With vdW-DF-cx, we obtain for SSnTe (R-3m) (remark: doubtful: it includes the strain energy of another functional's geometry) an E$_{form}$ of -0.30 eV/atom.